Simulation summary

Formula & Symmetry & System & Functional & Remark & Top optical phonon [cm-1] \\
\hline
SrAg2Te2 & P-3m1 & - & optB88-vdW & without LO-TO splitting & 131 \\
hexagonal Pd$_5$Ni & P$\bar{6}$2m, No. 189 & - & SevenNet-l3i5 (machine-learned potential) & without LO-TO splitting & 195 \\
hexagonal In$_2$N & P6$_3$mc, No. 186 & fixed Sc$_2$N cell & PET-OMAD-S (machine-learned potential) & without LO-TO splitting & 333 \\
trigonal Al$_2$Ca$_2$Se$_5$ & P$\bar{3}$m1, No. 164 & (0001) biaxial strain, ε = +1% & r2SCAN+D3(BJ) & without LO-TO splitting & 471 \\
rhombohedral AlGa$_3$As$_2$Sb$_2$ & R3m, No. 160 & uniaxial strain ∥ [1$\bar{1}$00]: +2% & MACE-MPA-0 (machine-learned potential) & without LO-TO splitting & 332 \\
monoclinic Ag$_2$Au & C2/m, No. 12 & (001) biaxial strain, ε = -2.25% & GGA-PBEsol & without LO-TO splitting & 182 \\
cubic BiNaRbKF$_6$ & F$\bar{4}$3m, No. 216 & fixed KRbNaInF$_6$ cell & PBEsol+D3(BJ)-ATM & without LO-TO splitting & 562 \\
monoclinic Ag$_2$Pd$_5$Ni & P2/m, No. 10 & - & HSE & without LO-TO splitting & 222 \\
Ti4ZnC2S & P-6m2 & - & GGA-PBEsol & without LO-TO splitting & 641 \\
rhombohedral SnPdF$_6$ & R$\bar{3}$, No. 148 & (0001) biaxial strain, ε = +0.75% & r²SCAN & without LO-TO splitting & 552 \\
orthorhombic AgSbSe & Pmn2$_1$, No. 31 & - & PET-OMat-S (machine-learned potential) & without LO-TO splitting & 192 \\
F$_{6}$LiTiTl & P312 & - & HSE & without LO-TO splitting & 606 \\
cubic PtIrScAl & F$\bar{4}$3m, No. 216 & - & PET-MAD-S 1.6 (machine-learned potential) & without LO-TO splitting & 295 \\
tetragonal ScBa$_2$O$_3$F & P4/nmm, No. 129 & - & SevenNet-l3i5 (machine-learned potential) & without LO-TO splitting & 576 \\
tetragonal Co$_3$Ru$_3$MoTa & P4mm, No. 99 & - & SevenNet-0 (machine-learned potential) & without LO-TO splitting & 226 \\
rhombohedral Mg$_7$S$_5$SeTe & R3m, No. 160 & - & MACE-MPA-0 (machine-learned potential) & without LO-TO splitting & 360 \\